* NiPtZn2 (I4/mmm): DFT-r2SCAN width of the photon-energy range with hyperbolic dispersion 0.00 eV, interband ε2 averaged over 800–2500 nm 20
* LaPtAl11 (C2/m): DFT-r2SCAN width of the photon-energy range with hyperbolic dispersion 0.00 eV, interband ε2 averaged over 800–2500 nm 85
* Cu2AgZn2 (C2/m): DFT-r2SCAN width of the photon-energy range with hyperbolic dispersion 0.00 eV, interband ε2 averaged over 800–2500 nm 19
* YMgRh4Sb2 (R-3m): DFT-r2SCAN width of the photon-energy range with hyperbolic dispersion 0.00 eV, interband ε2 averaged over 800–2500 nm 30
* Y6Bi3Sb2Se (C2/m): r2SCAN+rVV10 width of the photon-energy range with hyperbolic dispersion 0.00 eV, interband ε2 averaged over 800–2500 nm 4.7
* ordered Ta1.5Nb0.5W (P4/mmm): DFT-r2SCAN width of the photon-energy range with hyperbolic dispersion 0.00 eV, interband ε2 averaged over 800–2500 nm 35
* Ni5ZnAl2 (I4/mmm): DFT-r2SCAN width of the photon-energy range with hyperbolic dispersion 0.00 eV, interband ε2 averaged over 800–2500 nm 36
* SrLaCu10 (Pmmm): DFT-r2SCAN width of the photon-energy range with hyperbolic dispersion 0.00 eV, interband ε2 averaged over 800–2500 nm 41
* MoNiPdPt (P4mm): DFT-r2SCAN width of the photon-energy range with hyperbolic dispersion 0.00 eV, interband ε2 averaged over 800–2500 nm 63
* Hf8Zn2C3N3 (P-3m1): DFT-r2SCAN width of the photon-energy range with hyperbolic dispersion 0.00 eV, interband ε2 averaged over 800–2500 nm 35
* Li6Mg3Tl (P2_1/m): DFT-r2SCAN width of the photon-energy range with hyperbolic dispersion 0.00 eV, interband ε2 averaged over 800–2500 nm 34
* LiPt (P-6m2): DFT-r2SCAN width of the photon-energy range with hyperbolic dispersion 1.56 eV, interband ε2 averaged over 800–2500 nm 16
* ScAgAl (P-62m): DFT-r2SCAN width of the photon-energy range with hyperbolic dispersion 0.25 eV, interband ε2 averaged over 800–2500 nm 40
* ZrNiZn2 (Cmcm): DFT-r2SCAN width of the photon-energy range with hyperbolic dispersion 0.00 eV, interband ε2 averaged over 800–2500 nm 36
* Na2TlIn6 (R-3m): DFT-r2SCAN width of the photon-energy range with hyperbolic dispersion 0.00 eV, interband ε2 averaged over 800–2500 nm 62
* SrAuAl2 (Cmcm): DFT-r2SCAN width of the photon-energy range with hyperbolic dispersion 0.00 eV, interband ε2 averaged over 800–2500 nm 26
* Sc4Sn2CN (P-3m1): DFT-r2SCAN width of the photon-energy range with hyperbolic dispersion 0.00 eV, interband ε2 averaged over 800–2500 nm 23
* Y2NiGa3 (Pmm2): DFT-r2SCAN width of the photon-energy range with hyperbolic dispersion 0.00 eV, interband ε2 averaged over 800–2500 nm 29
* Co3FeN4 (I-42m): DFT-r2SCAN width of the photon-energy range with hyperbolic dispersion 0.00 eV, interband ε2 averaged over 800–2500 nm 61
* Ba2CuGa4Ge3 (P-4m2): DFT-r2SCAN width of the photon-energy range with hyperbolic dispersion 0.00 eV, interband ε2 averaged over 800–2500 nm 34
* NdB2C2 (P4/mbm): DFT-r2SCAN width of the photon-energy range with hyperbolic dispersion 0.00 eV, interband ε2 averaged over 800–2500 nm 6.7
* Ba2Pd3In6 (P-62m): DFT-r2SCAN width of the photon-energy range with hyperbolic dispersion 0.00 eV, interband ε2 averaged over 800–2500 nm 43
* Ni6Zn5Ge (Immm): DFT-r2SCAN width of the photon-energy range with hyperbolic dispersion 0.00 eV, interband ε2 averaged over 800–2500 nm 24
* MgZr4Ir5 (P4/mmm): DFT-r2SCAN width of the photon-energy range with hyperbolic dispersion 0.00 eV, interband ε2 averaged over 800–2500 nm 31
* BaSn4Sb2 (R-3m): r2SCAN+rVV10 width of the photon-energy range with hyperbolic dispersion 0.00 eV, interband ε2 averaged over 800–2500 nm 35
* Nb5VIr2 (P-4m2): DFT-r2SCAN width of the photon-energy range with hyperbolic dispersion 0.00 eV, interband ε2 averaged over 800–2500 nm 63
* Y5Ga2Sb (I4/mcm): DFT-r2SCAN width of the photon-energy range with hyperbolic dispersion 0.00 eV, interband ε2 averaged over 800–2500 nm 25
* Sc4MgPd2Zn (R-3m): DFT-r2SCAN width of the photon-energy range with hyperbolic dispersion 0.00 eV, interband ε2 averaged over 800–2500 nm 28
* Mg3Ag2Al7 (R-3m): DFT-r2SCAN width of the photon-energy range with hyperbolic dispersion 0.00 eV, interband ε2 averaged over 800–2500 nm 65
* LaIrGeO (P4/nmm): DFT-r2SCAN width of the photon-energy range with hyperbolic dispersion 0.38 eV, interband ε2 averaged over 800–2500 nm 3.7
* YZnGa (P6_3/mmc): DFT-r2SCAN width of the photon-energy range with hyperbolic dispersion 0.06 eV, interband ε2 averaged over 800–2500 nm 35
* Y2RhPd3Ga4 (P-4m2): DFT-r2SCAN width of the photon-energy range with hyperbolic dispersion 0.00 eV, interband ε2 averaged over 800–2500 nm 36